Calculated properties

1. Au1 Se3 Th4 [I4/mmm, tetragonal]: Boltzmann equation in r2SCAN+rVV10 ratio of coherence conductivity κ_c to total lattice thermal conductivity κ_L at 300 K (BTE with the r2SCAN functional) 0.38 %, mean relative phonon linewidth at 300 K (BTE, r2SCAN) 0.58 %